Calculated properties

According to r²SCAN+rVV10, Zr substituting for Sb (next to 6 Se) in Sb2Se2Te (R3m) (1 in 14) has a lattice constant a of 4.144 Å, a c lattice constant of 29.20 Å, a ⟨dNN⟩ (dopant site, 6-fold coordination) of 2.730 Å and a volume change per atom of 0.022 %.